DFT results

r²SCAN gives Ra3Bi4O12 (Im-3m) a ρ of 8.83 g/cm^3, an E_hull (compound itself excluded from the hull) of 34 meV/atom, a cohesion energy of 4.19 eV/atom and a Fermi-level density of states of 0.08 per eV per atom.
r²SCAN+rVV10 predicts that GaSbSe (Pnma) has a modulus of rigidity of 24 GPa and a Young's modulus of elasticity of 58 GPa.
r²SCAN gives the (112) surface plane of PdNdSb2 (P4/nmm) a surface energy of 0.85 J m-2.
r²SCAN0 gives HgBa2F6 (P-3m1) an ε∞ of 2.50, a wavenumber of the lowest optical phonon at the Γ point of -131 cm⁻¹ and a highest Γ-point phonon frequency including LO–TO splitting of 449 cm⁻¹.
r²SCAN predicts that yttrium sesquisulfide (C2/m) has a modulus of rigidity of 27 GPa and a Young's modulus of elasticity of 70 GPa.
r²SCAN predicts that the (302) surface plane of Ni2CaO4 (Pnma) (remark: perhaps lowered by a distortion) has a surface energy of 1.36 J m-2.
Boltzmann equation in r²SCAN+rVV10 predicts that Be8BaAs2P4 (Immm) has a fraction of the phonon thermal conductivity carried by interband tunneling at room temperature (r2SCAN BTE) of 1.97 % and a mean phonon Γ/ω (r2SCAN+vdW, 300 K) of 1.2 %.
HSE06 gives cristobalite-type BAsO4 (I-4) a magnetic moment per atom of 0.00 μB/atom.
r²SCAN+rVV10 predicts that Rh2Cs3Cl9 (P63/mmc) has a ΔEf of -1.62 eV/atom.
HSEsol predicts that AuAgI2 (Ibam) has a ΔEf of -0.21 eV/atom.
PBEsol+U predicts that chromium(III) tantalate (P2/c) (remark: without LO-TO splitting) has a top zone-centre optical mode of 805 cm⁻¹.
r²SCAN+U, with HSE06's ε∞ predicts that gadolinium ferrite (P63cm) has a maximum electromechanical coupling coefficient k_t² of 0.0 %, a maximum longitudinal piezoelectric voltage coefficient of 5.9 mV m/N, a max. harvester FoM e31,f²/ε of 0.1 GPa and a maximum thickness-shear mode (TSM) coupling k² of 0.1 %.
r²SCAN gives Al4Ga2S9 (Cmc21) a ρ of 2.93 g/cm^3, an E_hull (compound itself excluded from the hull) of 10 meV/atom and a cohesion energy of 4.20 eV/atom.
r²SCAN+rVV10 gives the (011) surface plane of BiMg2KSe (P21/c) (remark: may be polar) a surface energy of 0.53 J m-2.
r²SCAN gives Be7V3Si2 (R3m) a ΔEf of -0.26 eV/atom.
r²SCAN gives RhPTe (Pbca) a computed electronic band gap of 0.75 eV.
r²SCAN gives SrNi3Sb2As (P42/mmc) a highest Γ-point phonon frequency without LO–TO splitting of 363 cm⁻¹ and a lowest optical phonon frequency of -20 cm⁻¹.
r²SCAN+U predicts that MnNiF6 (R-3) has a ρ of 4.12 g/cm^3 and an E_hull (compound itself excluded from the hull) of -75 meV/atom.
r²SCAN gives W2AlLiSi3N8 (Pm) a ρ of 6.33 g/cm^3, an E_hull (compound itself excluded from the hull) of 36 meV/atom and a cohesion energy of 6.03 eV/atom.
r²SCAN predicts that ScNaS2 (R-3m) has a modulus of rigidity of 39 GPa and a Young's modulus of elasticity of 95 GPa.
r²SCAN predicts that NiFeSi2 (P21) has a compression modulus of 203 GPa.
r²SCAN predicts that Hf3ZrO8 (P1) has a ρ of 9.00 g/cm^3, an E_hull (compound itself excluded from the hull) of 0 meV/atom and a cohesion energy of 7.75 eV/atom.
r²SCAN, from the optical spectrum gives TaZr6HfSc6N16 (R-3m) a conduction-electron plasma energy of 4.00 eV.
r²SCAN gives Re5RuB12 (P-62m) a modulus of rigidity of 284 GPa and a Young's modulus of elasticity of 669 GPa.
DD-r²SCANH with spin-orbit coupling predicts that Mo3Mg2O8 (R3m) has a DD-r2SCANH minimum direct gap minus fundamental gap of 0.00 eV.
HSE06 predicts that (NO)F·3HF (R3) has a computed lowest direct bandgap of 5.62 eV.
phonons alone in PBEsol, at 300 K predicts that AlZn2Cu6 (Immm) has a 300 K mean free path of conduction electrons of 20.1 nm.
HSE06 gives FeB2O4 (I-4) a ΔEf of -2.22 eV/atom.
vdW-DF-cx gives MoTeSe (R3m) a V/N of 22.2 Å3/atom.
r²SCAN+rVV10 predicts that the (0001) surface plane of RhKSe2 (R-3m) has a surface energy of 0.65 J m-2.
r²SCAN gives Mg8Cu8GaSn7 (F-43m) a ρ of 5.72 g/cm^3, an E_hull (compound itself excluded from the hull) of 23 meV/atom, a cohesion energy of 3.11 eV/atom and a Fermi-level density of states of 0.33 per eV per atom.
r²SCAN+rVV10 gives perfluoromethane (I-43m) a ΔEf of -2.03 eV/atom.